| Crystal | System | Theory | Remark | Result |
|---|---|---|---|---|
| amorphous In-Ga-Zn-O (In:Ga:Zn = 2:1:1) | metal atom (of those within 4 Å) whose 1s level changes most at interstitial H (charge +1) | LAK on r2SCAN geometries | such values missed their lab check; a learned potential made the glass; some sites aren't minima in HSE06; some sites include a lasting rearrangement of the glass | average magnitude of C_Q(⁶⁷Zn) over 7 such Zn sites 32.2 MHz; ⁶⁷Zn C_Q magnitude (min of 7 Zn sites) 9.2 MHz; largest absolute ⁶⁷Zn quadrupole coupling constant C_Q among 7 sites occupied by Zn 52.3 MHz; site-to-site variation in the absolute ⁶⁷Zn quadrupole coupling constant C_Q (1σ, 7 zinc sites) 17.4 MHz |
| a-InGaZnO4 model prepared by cooling at 3 K/ps | metal with a share of the trapped electrons at an O vacancy holding one H (charge -1; with two electrons trapped on metals) | r²SCAN | such values missed their lab check; a learned potential made the glass; most sites may ionize in a larger cell; most sites are probably less stable than at charge +1 | average magnitude of C_Q(⁶⁷Zn) over 9 such Zn sites 21.0 MHz; ⁶⁷Zn C_Q magnitude (min of 9 Zn sites) 13.3 MHz; largest absolute ⁶⁷Zn quadrupole coupling constant C_Q among 9 sites occupied by Zn 29.3 MHz; site-to-site variation in the absolute ⁶⁷Zn quadrupole coupling constant C_Q (1σ, 9 zinc sites) 4.9 MHz |
| a-InZnO (In:Zn = 2:1) | nearest metal to an H on metal at an O vacancy holding one H (charge -1; with two electrons trapped on metals) | r²SCAN | such values missed their lab check; a learned potential made the glass; most sites may ionize in a larger cell; some sites aren't minima in HSE06; some sites include a lasting rearrangement of the glass; most sites are probably less stable than at charge +1 | average magnitude of C_Q(⁶⁷Zn) over 8 such Zn sites 19.0 MHz; ⁶⁷Zn C_Q magnitude (min of 8 Zn sites) 9.3 MHz; largest absolute ⁶⁷Zn quadrupole coupling constant C_Q among 8 sites occupied by Zn 31.1 MHz; site-to-site variation in the absolute ⁶⁷Zn quadrupole coupling constant C_Q (1σ, 8 zinc sites) 6.7 MHz |
| amorphous In-Ga-Zn-O (In:Ga:Zn = 1:3:6) | nearest metal to an H on metal at an O vacancy holding one H (charge -1; with two electrons trapped on metals) | HSE06 on r2SCAN geometries | such values missed their lab check; a learned potential made the glass; some sites may ionize in a larger cell; some sites include a lasting rearrangement of the glass; most sites are probably less stable than at charge +1 | average magnitude of C_Q(⁶⁷Zn) over 16 such Zn sites 21.0 MHz; ⁶⁷Zn C_Q magnitude (min of 16 Zn sites) 8.7 MHz; largest absolute ⁶⁷Zn quadrupole coupling constant C_Q among 16 sites occupied by Zn 43.9 MHz; site-to-site variation in the absolute ⁶⁷Zn quadrupole coupling constant C_Q (1σ, 16 zinc sites) 9.6 MHz |